Computed values

Formula & Space group & Theory & Calculated band gap [eV] \\
\hline
CsRb3Pt2H4 & Amm2 & r2SCAN+SOC & 1.20 \\